[GGA-PBEsol] α-cristobalite SiO2(101) with 4.9 Si-CH3 per nm², band of the symmetric C-H stretch of CH3 bonded to Si (8 modes per cell), 1.6 nm² surface cell (remark: such values missed their lab check in r2SCAN+rVV10): harmonic wavenumber (intensity-weighted mean) = 2960 cm-1
[r2SCAN+rVV10] clean (0001) surface of ruthenium, bis(cyclopentadienyl)ruthenium adsorbed on a full inhibitor layer of pyridine (bound by pyridine → pyridine*; 2.5 per nm²), surface cell area 1.57 nm² (remark: not checked against measurements): molecular adsorption energy (negative if bound) = -0.81 eV
[HSE06 on r2SCAN geometries] amorphous phase of In-Ga-Zn-O with 4:2:3 cation stoichiometry, O atom (bonded to 2 In, 1 Ga and 1 Zn; 3.61 Å from the defect) at interstitial H (charge +1; as a hydroxyl; nearest metals Zn at 2.4 Å, In at 2.4 Å, In at 2.7 Å, In at 2.8 Å and In at 3.0 Å) (remark: such values missed their lab check; a learned potential made the glass): quadrupole coupling C_Q of ¹⁷O = 2.62 MHz
[B2GP-PLYP-D3(BJ)//ωB97X-D3(BJ)] gaseous TaCl4(NHMe), name: tetrachloro(methylamido)tantalum (remark: not checked against measurements): vertical ionization energy = 10.07 eV, adiabatic ionization energy = 8.87 eV, vertical electron affinity = 1.77 eV, adiabatic electron affinity = 2.03 eV, anion vertical detachment energy = 2.30 eV
[r2SCAN meta-GGA] interstitial H near the interface of Al2O3 on Al0.25Ga0.75N(0001), 1.2 Å into the amorphous Al2O3 from interface 1, the Ga face, (0001), of Al0.25Ga0.75N against Al2O3, bonded to 1 O at charge +1, bonded to 1 Al at charge -1, Fermi level at the VBM of Al0.25Ga0.75N, against H2 molecules (remark: one site in one model; not checked against measurements): formation energy (charge +1) = -1.68 eV
[DD-RSH-CAM] alpha-GeSe (space group Pnma), interstitial Ru: distance from the Ru atom to its nearest neighbour, Ge (charge +2) = 2.36 Å, distance from the Ru atom to its nearest neighbour, Ge (charge +1) = 2.38 Å, distance from the Ru atom to its nearest neighbour, Ge (charge 0) = 2.39 Å, distance from the Ru atom to its nearest neighbour, Ge (charge -1) = 2.37 Å, distance from the Ru atom to its nearest neighbour, Ge (charge -2) = 2.36 Å
[r2SCAN+rVV10//rev-vdW-DF2] *CH3OH + *Br → *CH3O + *HBr on Mo(111) (remark: the same calculation in rev-vdW-DF2 missed its lab check): activation barrier from the separately adsorbed reactants = 1.75 eV
[GGA-PBEsol] cubic Ir (space group No. 225), [011]-oriented step edge on the (100) face, unreconstructed, monatomic step, from vicinal (3 -1 1), terrace width 4.1 Å (remark: the same calculation in r2SCAN+rVV10 missed its lab check): step formation energy per period = 256 meV, step formation energy per length = 94.6 meV/Å
[HSE06 ΔSCF on r2SCAN+rVV10 geometries] amorphous InGaZnO4 bearing 6.9 OH groups per square nanometer, F atom (bonded to Si; F-Si 1.63 Å; one of 2 alike) of intact adsorbed SiF4, surface coverage 0.86 nm⁻² (remark: not checked against measurements; one small patch, and a learned potential made the glass; the surface is metastable, as it has a lower form; a bond of the surface opens): core-level F 1s binding-energy shift (relative to F bonded to Si in gaseous SiF4) = -4.03 eV
[HSE06+rVV10 on r2SCAN+rVV10 geometries] Fe single atom + V_S(top) in free-standing 1H-MoS2 monolayer (remark: not checked against measurements; assumes that the spin changes freely): barrier to pass through the sheet from where it lands (from above) = 4.14 eV, barrier to pass through the sheet from where it lands (from below) = 2.74 eV
[r2SCAN+rVV10//rev-vdW-DF2] adlayer of (CH3)3CN on the Si termination of Mo3Si(110), supercell area of 2.03 nm² (remark: not checked against measurements): mean formation energy per adsorbate (0.5 per nm², against CH4(g), NH3(g) and H2(g)) = 2.21 eV, mean formation energy per adsorbate (1.0 per nm², against CH4(g), NH3(g) and H2(g)) = 2.19 eV, mean formation energy per adsorbate (1.5 per nm², against CH4(g), NH3(g) and H2(g)) = 2.19 eV, mean formation energy per adsorbate (2.0 per nm², against CH4(g), NH3(g) and H2(g)) = 2.21 eV, mean formation energy per adsorbate (2.5 per nm², against CH4(g), NH3(g) and H2(g)) = 2.31 eV, mean formation energy per adsorbate (3.0 per nm², against CH4(g), NH3(g) and H2(g)) = 2.39 eV
[a mean-field microkinetic model on optB88-vdW//rev-vdW-DF2 (worse than guessing on published processes)] three-step thermal ALD of Rh on the Rh(111) surface with sequential [RhCl(PF3)2]2, CH3CH2I and H2 exposures, doses: 10 Pa for 2 s then 100 Pa for 10 s then 100 Pa for 10 s, with 5 s purges (remark: this model missed its lab check): lowest temperature of the ALD window (scanned from 50 to 400 °C) = 100 °C, highest temperature of the ALD window (scanned from 50 to 400 °C) = 400 °C
[harmonic transition-state theory on optB88-vdW//rev-vdW-DF2] dissociation of adsorbed Ta(NH2)(HI) to adsorbed Ta(NH2) and HI on N-terminated ε-TaN(10-11) (remark: the same calculation in rev-vdW-DF2 missed its lab check on barriers): log10 of the forward rate constant in s⁻¹ (200 °C) = 10.4, log10 of the forward rate constant in s⁻¹ (300 °C) = 11.0, log10 of the forward rate constant in s⁻¹ (400 °C) = 11.4, log10 of the backward rate constant in s⁻¹ (300 °C, per site at unit coverages) = 9.5
[RPBE//rev-vdW-DF2] reaction Co(CH3C(CH2)CH3)(tmeda)Cl* → Co(tmeda)Cl* + CH3C(CH2)CH3* on Al/Co-terminated CoAl(110), tmeda: tetramethylethylenediamine (remark: a bond is so stretched that an adsorbate may be little more than its pieces; the barrier may be far too high, as the path may not begin at the reactant's lowest pose; no saddle, as the path falls straight to the products; further bonds break past the saddle): energy of the proposed path's top above the adsorbed reactant = 0.03 eV
[r2SCAN meta-GGA] monoclinic HfO2, substitutional carbon on the oxygen site paired with substitutional nitrogen on the oxygen site, charge +1, at a 3-fold site of O, C1 symmetry, local vibrational mode: the only one, mainly a stretch of N-C (remark: its lab check passed, but had no case like this): harmonic wavenumber = 1465 cm-1, harmonic wavenumber (¹⁵N in place of ¹⁴N at the defect's N) = 1444 cm-1, harmonic wavenumber (¹³C in place of ¹²C at the defect's C) = 1432 cm-1
[r2SCAN+rVV10] F-terminated α-Al2O3(0001) (15.3 F/nm²), ligand transfer F* + BCl3 → Cl* + BFCl2, which hands Cl to a top Al atom (originally bonded to 3 O and 3 F), 1.37 nm² supercell: Cl-Al distance at the transition state (a bond that the reaction forms) = 2.21 Å, B-F distance at the transition state (a bond that the reaction forms) = 1.48 Å, B-Cl distance at the transition state (a bond that the reaction breaks) = 2.13 Å, F-Al distance at the transition state (a bond that the reaction breaks, shorter of two) = 1.94 Å, F-Al distance at the transition state (a bond that the reaction breaks, longer of two) = 2.96 Å, lower bound on the transition state's imaginary frequency = 102 cm-1